Simulation summary

crystal & symmetry & case & theory & theoretical bandgap energy [eV] \\
\hline
CaHgI2 & R-3m, no. 166 & (11-20) biaxial strain, ε = +3% & r2SCAN0 & 5.2 \\